DFT results

[PBEsol] Fe5Ga2Pb in I4/mmm: density of states within about 0.2 eV of the Fermi level = 0.896 states/eV per atom, spin polarisation near the Fermi level = -43.82 %, largest spin moment on one atom = 2.643 μB
[rev-vdW-DF2] Ir1 Nb5 in #12: density of states within about 0.2 eV of the Fermi level = 0.604 states/eV per atom
[r²SCAN+D3(BJ)] S1 Se3 Sn1 Zr1 in #8: density of states within about 0.2 eV of the Fermi level = 0.144 states/eV per atom
[HSE06] MnPd in P4/mmm (remark: not the ground state): density of states within about 0.2 eV of the Fermi level = 0.261 states/eV per atom, spin polarisation near the Fermi level = -24.21 %, largest spin moment on one atom = 4.378 μB [experimental value: MnPd (CuAuI type, P4/mmm): ordered moment = 4.4 μB (for Mn, 298 K, neutron diffraction)]
[PBEsol] CrFe2S4 in Cm: density of states within about 0.2 eV of the Fermi level = 0.630 states/eV per atom, spin polarisation near the Fermi level = 10.09 %, largest spin moment on one atom = 1.236 μB
[vdW-DF3-opt1] Ni2 Te3 in #148: density of states within about 0.2 eV of the Fermi level = 0.561 states/eV per atom
[PBEsol] Cu3 Mg1 in #221: density of states within about 0.2 eV of the Fermi level = 0.310 states/eV per atom, shear modulus (Hill average) = 46.02 GPa, Young's modulus (Hill average) = 121.5 GPa, elastic constant C11 = 143.2 GPa, elastic constant C12 = 97.31 GPa, elastic constant C44 = 73.16 GPa
[SOGGA11] Mn2 Np1 in #227: density of states within about 0.2 eV of the Fermi level = 2.803 states/eV per atom, spin polarisation near the Fermi level = -3.43 %, largest spin moment on one atom = 0.542 μB [experimental value: Mn2 Np1 (cubic Laves phase (MgCu2 type), Fd-3m): ordered moment = 0.3 μB (for Np, neutron diffraction or Mössbauer)]
[optPBE-vdW] Cr1 Te4 V2 in #12: density of states within about 0.2 eV of the Fermi level = 0.675 states/eV per atom, spin polarisation near the Fermi level = 8.65 %, largest spin moment on one atom = 2.850 μB
[GFN1-xTB (tight binding)] C2 Ge3 in #119, at 4 GPa: density of states within about 0.2 eV of the Fermi level = 0.306 states/eV per atom
[PBEsol] Fe1 In1 Nb1 Ru1 in #216, +3% biaxial strain in the (001) plane: density of states within about 0.2 eV of the Fermi level = 0.306 states/eV per atom, mean Fermi velocity = 1.987 10⁵ m/s, energy relative to the unstrained cell = 28.40 meV/atom, mean in-plane stress, positive in tension = 9.955 GPa
[r2SCAN] Al4 Co1 Cu1 Ti2 in #166, +0.5% biaxial strain in the (11-20) plane: density of states within about 0.2 eV of the Fermi level = 0.756 states/eV per atom, energy relative to the unstrained cell = 0.252 meV/atom, mean in-plane stress, positive in tension = 0.621 GPa
[optB86b-vdW] Co1 Ni1 Si2 Zr2 in #12, +1.5% uniaxial strain along [100]: density of states within about 0.2 eV of the Fermi level = 0.634 states/eV per atom
[mBEEF] As2 Ga5 N2 P1 in #160: density of states within about 0.2 eV of the Fermi level = 0.056 states/eV per atom
[PBEsol] Co2PtNi in P4/mmm, -0.8% biaxial strain in the (001) plane: density of states within about 0.2 eV of the Fermi level = 1.023 states/eV per atom, mean Fermi velocity = 3.344 10⁵ m/s, spin polarisation near the Fermi level = -61.01 %, largest spin moment on one atom = 1.755 μB, energy relative to the unstrained cell = 1.846 meV/atom, mean in-plane stress, positive in tension = -3.017 GPa
[r²SCAN+rVV10] C3 Nb2 Ta4 in #156: density of states within about 0.2 eV of the Fermi level = 0.239 states/eV per atom
[mBEEF] Nb4W2Mo3 in P-3m1 (remark: doubtful): density of states within about 0.2 eV of the Fermi level = 0.553 states/eV per atom
[PBEsol] Ir1 Rb4 S4 in #12, on the lattice of Cs4IrS4: density of states within about 0.2 eV of the Fermi level = 0.474 states/eV per atom, spin polarisation near the Fermi level = -88.92 %, shear modulus (Hill average) = 5.88 GPa, Young's modulus (Hill average) = 14.95 GPa, largest spin moment on one atom = 1.239 μB, Poisson's ratio (Hill average) = 0.270
[rev-vdW-DF2] Mg2Ge2Se3Te3 in Cm, +1% biaxial strain in the (001) plane: density of states within about 0.2 eV of the Fermi level = 0.139 states/eV per atom, energy relative to the unstrained cell = 0.689 meV/atom, mean in-plane stress, positive in tension = 0.429 GPa
[HSE12] Cu1 Ni2 Se6 in #12, -2% uniaxial strain along [010]: density of states within about 0.2 eV of the Fermi level = 0.364 states/eV per atom
[HISS] Ag2 V1 in #71 (remark: not the ground state; doubtful): density of states within about 0.2 eV of the Fermi level = 0.515 states/eV per atom, mean Fermi velocity = 4.388 10⁵ m/s
[r²SCAN+rVV10] Al2 Cu3 Pd1 Zr2 in #156: density of states within about 0.2 eV of the Fermi level = 0.365 states/eV per atom
[rMS-RPBEl] LuScSi in I4/mmm: density of states within about 0.2 eV of the Fermi level = 1.065 states/eV per atom
[HSE06] Ta2Pd in I4/mcm: density of states within about 0.2 eV of the Fermi level = 0.661 states/eV per atom
[TASK] Sb4 W5 in #87: density of states within about 0.2 eV of the Fermi level = 0.563 states/eV per atom
[r2SCAN] In2 Pb7 in #162, on the lattice of In2Sn7: density of states within about 0.2 eV of the Fermi level = 0.382 states/eV per atom
[PBEsol] Ta3SnGe5 in C2: density of states within about 0.2 eV of the Fermi level = 0.378 states/eV per atom
[PBEsol] Co3Ni in R-3m, +3% biaxial strain in the (0001) plane: density of states within about 0.2 eV of the Fermi level = 1.151 states/eV per atom, mean Fermi velocity = 2.879 10⁵ m/s, spin polarisation near the Fermi level = -73.55 %, largest spin moment on one atom = 1.755 μB, energy relative to the unstrained cell = 26.29 meV/atom, mean in-plane stress, positive in tension = 13.38 GPa
[r²SCAN-L] In3 P2 Sb1 in #139, at 3 GPa: density of states within about 0.2 eV of the Fermi level = 0.503 states/eV per atom
[TM] ordered ScAs0.5Sb0.5 in #166: density of states within about 0.2 eV of the Fermi level = 0.190 states/eV per atom, mean Fermi velocity = 6.695 10⁵ m/s, energy relative to the P63/mmc structure = 10.08 meV/atom
[LDA] Pt1 Se2 Te2 V1 in #187: density of states within about 0.2 eV of the Fermi level = 0.778 states/eV per atom, spin polarisation near the Fermi level = -6.04 %, largest spin moment on one atom = 0.138 μB
[PBEsol] Al4 Fe1 in #87: density of states within about 0.2 eV of the Fermi level = 0.527 states/eV per atom